r2SCAN predicts that WS2:Nb (N_Nb = 10^20.4 cm⁻³, T_growth = 1000 °C, anion share = 0.85) (remark: an upper limit) has a log₁₀(compensating charge density/cm⁻³) of 12. DFT (r2SCAN) predicts that K7LiSc8Cl16F16 (space group C2) has a formation energy per atom of -3.19 eV/atom. PBEsol predicts that Si: silicon with 1 O and 3 H added, in charge state −1, structure 013d4d has a relative energy (starting structure = 0) of -0.67 eV. DFT (r2SCAN) predicts that the (11-20) face of SnMo6S8 Chevrel phase has a γ_surf of 0.49 J/m^2. r2SCAN+rVV10 predicts that the (110) face of KPt3 intermetallic (space group Pm-3m, #221) has a γ_surf of 0.48 J/m^2. r2SCAN+rVV10 predicts that TlBi(AsO4)2 (space group I-4m2) has a density of 7.05 g/cc, a formation energy with respect to competing phases of 50 meV per atom and a cohesion energy of 4.12 eV/atom. DFT (r2SCAN) gives the yttrium tin carbide Y3SnC (space group Pm-3m, #221) a density of 5.65 g/cc, a formation energy with respect to competing phases of -31 meV per atom, a cohesion energy of 5.43 eV/atom and a total density of states (TDOS) at E_F of 0.44 per eV per atom. DFT (r2SCAN) predicts that ScZrNi2Pb2 intermetallic (space group P2_1/m, #11) has a density of 9.83 g/cc, a formation energy with respect to competing phases of 142 meV per atom, a cohesion energy of 4.44 eV/atom and a total density of states (TDOS) at E_F of 0.42 per eV per atom.